Simulation summary

MACE-MPA-0+D3(BJ) (machine-learned potential) gives InGa3TeSe3 in P3m1 (+1% (0001) biaxial strain) a strain energy per atom of 1.392 meV per atom and a half-trace of the in-plane stress tensor (compression negative) of 0.808 GPa.

r2SCAN gives Sn2ZrTiO6 in Pmm2 (uniaxial strain ∥ [010]: -1.5%) a strain energy per atom of 1.295 meV per atom and a tension-positive uniaxial stress of -1.971 GPa.

PET-OMAD-S (machine-learned potential) gives vacancy-ordered double perovskite cesium tin(IV) chloride (-1% (110) biaxial strain) a strain energy per atom of 0.462 meV per atom and a half-trace of the in-plane stress tensor (compression negative) of -0.247 GPa.

PET-OMAD-S+D3(BJ) (machine-learned potential) predicts that Sb4SSe2Te3 in Cm (+2% biaxial strain in (001), no Poisson relaxation) has a strain energy per atom of 6.600 meV per atom and a half-trace of the in-plane stress tensor (compression negative) of 1.830 GPa.

PBEsol+D3(BJ) gives HgZnS2 in Cm (+1.5% biaxial strain in the (010) plane) a strain energy per atom of 2.796 meV per atom and a half-trace of the in-plane stress tensor (compression negative) of 1.412 GPa.

Stillinger-Weber (force field) predicts that Cd6S2Se3Te in P31m (uniaxial strain ∥ [0001]: +2.4%) has a strain energy per atom of 4.353 meV per atom and a tension-positive uniaxial stress of 2.108 GPa.

PBE+D2 gives Mo2S2SeTe in P3m1 (uniaxial strain ∥ [0001]: -1%) a strain energy per atom of 0.220 meV per atom and a tension-positive uniaxial stress of -0.633 GPa.

r2SCAN gives Pd6GeBi in R-3m (+3% biaxial strain in the (0001) plane) (remark: doubtful) a strain energy per atom of 19.40 meV per atom.

PBEsol predicts that Lu2Si2O7 in C2/m (+1% biaxial strain in the (010) plane) has a strain energy per atom of 1.831 meV per atom and a half-trace of the in-plane stress tensor (compression negative) of 2.574 GPa.

PBE predicts that Ba2ZrTiO6 in P4/mmm (-2.4% biaxial strain in (110), no Poisson relaxation) (remark: doubtful) has a strain energy per atom of 21.29 meV per atom.

PET-OMAD-S (machine-learned potential) gives a two-dimensional crystal of BiSbTe3 (+0.8% equibiaxial in-plane strain) a strain energy per atom of 0.724 meV per atom and a mean in-plane 2D stress (positive = tensile) of 0.449 N/m.

PET-OMAD-S (machine-learned potential) gives Ta3WC4 in C2/m (+3% biaxial strain in the (001) plane) a strain energy per atom of 31.19 meV per atom and a half-trace of the in-plane stress tensor (compression negative) of 15.17 GPa.

SevenNet-l3i5 (machine-learned potential) predicts that BaHfZn2 in P4/mmm (+1% uniaxial strain along [110]) (remark: doubtful: it relaxed to a cell whose proportions differ from the given one's by over 8%) has a strain energy per atom of 0.630 meV per atom and a tension-positive uniaxial stress of 0.817 GPa.

GFN1-xTB (tight binding) gives Si2GeSn in P-4m2 (+1.6% [110] uniaxial strain, lateral dimensions fixed) a strain energy per atom of 2.025 meV per atom and a tension-positive uniaxial stress of 1.641 GPa.

PET-OMat-S+D3(BJ) (machine-learned potential) predicts that hafnium titanate (HfTiO4) in P2_1 (-2.25% biaxial strain in (001), no Poisson relaxation) has a strain energy per atom of 18.14 meV per atom and a half-trace of the in-plane stress tensor (compression negative) of -12.82 GPa.

MACE-MPA-0 (machine-learned potential) gives Mg3ZnO4 in Cmmm (+1.2% biaxial strain in the (001) plane) a strain energy per atom of 2.907 meV per atom and a half-trace of the in-plane stress tensor (compression negative) of 3.913 GPa.